DFT results

Calculations on tetragonal NiO4Sb2 [P4_2/mbc, No. 135] with DFT-LDA (remark: not the ground state) yield a largest spin moment on one atom of 1.512 μB.

Calculations on hexagonal GePbRh6 [P-6m2, No. 187] (+1.2% biaxial strain in the (0001) plane) with DFT (PBEsol) yield a density of states within about 0.2 eV of the Fermi level of 0.882 states/eV per atom.